InNbO4 in C2/m, (001) surface, 13.3 Å film by HSE06 → calculated band gap 4.4 eV
HfV2WN2 (110) in P4mm, no. 99, slab thickness = 6.5 Å by r2SCAN → calculated band gap 0.0 eV
Ag3ZnIn3 in P63/mmc, no. 194 by r2SCAN → calculated band gap 0.0 eV
TiWCu, (100) film, slab thickness of about 8 Å, indexed in the ordered cell, Cu atoms nearest the surface replaced with Pt by r2SCAN → calculated band gap 0.0 eV
CuIn5 (100) in I4/mcm, no. 140, slab thickness = 10.4 Å by WC → calculated band gap 0.0 eV
Sc8Sn2SeS5 in Immm, no. 71 by HISS → calculated band gap 0.0 eV
TiVO4 in C2/m, no. 12 by MVS → calculated band gap 0.4 eV
FrLuS2 (11-20) in R-3m, no. 166, slab thickness = 4.0 Å by sX-LDA → calculated band gap 3.2 eV
Eu2CN2Cl2 (100) in C2/m, no. 12, slab thickness = 4.7 Å by HSE06 → calculated band gap 2.5 eV
VTe2H in R3m, no. 160, sheet, 3-layer slab by rVV10 → calculated band gap 0.7 eV
Co4Si3Ge in Cm, no. 8 by M06-SX → calculated band gap 0.0 eV
Ta4Rh5 (100) in I4/mmm, no. 139, slab thickness = 16.8 Å by HSE06 → calculated band gap 0.0 eV
KTlCl2 (110) in Fm-3m, no. 225, slab thickness = 10.6 Å by HSE06 → calculated band gap 4.7 eV
Hf4Zr2CN5 (010) in C2/m, no. 12, slab thickness = 4.8 Å by LDA+SOC → calculated band gap 0.0 eV
MgPd7Sb2As2 in C2/m by HSE06 → calculated band gap 0.0 eV
YCuBC (100) in P4/nmm, no. 129, slab thickness = 7.1 Å by OFR2 → calculated band gap 0.0 eV